r²SCAN run on YAG (Y3Al5O12) (space group Ia-3d, cubic), W(i) center (remark: the spin is unsure; a lower state may be missing) finished: local magnetic moment on the W atom in charge state +4, within its PAW sphere = 1.53 μ_B, local magnetic moment on the W atom in charge state +1, within its PAW sphere = 0.65 μ_B
r²SCAN run on fluorite CaF2, W(i) center (remark: the spin is unsure; a lower state may be missing) finished: local magnetic moment on the W atom in charge state +3, within its PAW sphere = 0.86 μ_B, local magnetic moment on the W atom in charge state +1, within its PAW sphere = 0.81 μ_B